DFT results

## Sc$_{2}$CS (No. 166)
r²SCAN+rVV10 results
formation enthalpy: -1.58 eV/atom

## Cd$_{3}$Cr$_{9}$TeS$_{15}$ (No. 6)
HSE06 results
computed minimum vertical gap between the valence and conduction bands: 1.33 eV
crystallographic density D$_{x}$: 4.27 g/cm3
ΔE vs. competing phases: 26 meV atom⁻¹

## ZnHfRuO$_{6}$ (No. 163)
r²SCAN results
formation enthalpy: -1.92 eV/atom

## CoNi$_{2}$Zn$_{2}$P$_{2}$S$_{2}$ (No. 156)
r²SCAN+rVV10 results
remark: the magnetic order is undecided
maximum magnetic moment on an individual atom: 0.60 μB
net magnetization: 0.00 T
magnitude of the spin polarization at the Fermi level: 0.00 %
energy of the lowest non-ferromagnetic order relative to the ferromagnetic state: -3 meV per magnetic atom

## Ca5(BO3)3F (Cm)
HSE06 results
computed VBM–CBM gap: 6.04 eV

## ThAgSbO (No. 129)
r²SCAN results
magnetization M: 0.00 μ_B/atom

## Mn$_{2}$SnSiO$_{6}$ (No. 142)
r²SCAN+U+rVV10 results
remark: the magnetic order is undecided
maximum magnetic moment on an individual atom: 4.35 μB
net magnetization: 0.00 T
energy of the lowest non-ferromagnetic order relative to the ferromagnetic state: -14 meV per magnetic atom

## Ba$_{3}$Sb$_{2}$P$_{4}$ (No. 2)
r²SCAN results
volume per atom: 30.5 Å^3/atom

## NiPd$_{6}$In (No. 225)
r²SCAN results
incompressibility: 167 GPa

## YAu$_{3}$O$_{6}$ (No. 14)
r²SCAN results
formation enthalpy: -1.18 eV/atom

## FeIn2SiSe6 (C2)
r²SCAN+rVV10 results
maximum magnetic moment on an individual atom: 3.33 μB
net magnetization: 0.00 T
energy of the lowest non-ferromagnetic order relative to the ferromagnetic state: -11 meV per magnetic atom

## MgHf3Mo (P3)
r²SCAN results
formation enthalpy: -0.03 eV/atom